PBEsol predicts that the (100) surface of CsCo2P2 in I4/mmm (7.3 Å film) has an electronic density of states near the Fermi level (within about 0.2 eV) of 0.604 states/eV per atom, a spin polarisation of the electronic states near the Fermi level of -10.46 % and a largest atomic spin magnetic moment of 0.381 μB.